Computed values

When CdHg3Mg4S2Se6 in No. 8 (ε_[010] = -1%, uniaxial) is calculated with r²SCAN, the hole effective mass mh* harmonically averaged over directions is 0.282 mₑ, the E_strain is 0.400 meV/atom and the uniaxial stress (+ tensile, − compressive) is -0.454 GPa.